Simulation summary

Within PBEsol ΔSCF on r2SCAN+rVV10 geometries, a surface Al atom (bonded to 3 O and H; 0.3 Å above the adsorbate-free surface's top heavy atom; one of 2 alike) beside reacted SiH4 (split into SiH3 (on Al and O) and H (on Al)) on bare (0001) surface of α-Al2O3 (adsorbed at an areal density of 0.73/nm²) (remark: its lab check passed, but had no case like this; other products may be lower) is found to have a core-level Al 2p3/2 binding-energy shift (relative to the substrate's own line) of 0.05 eV.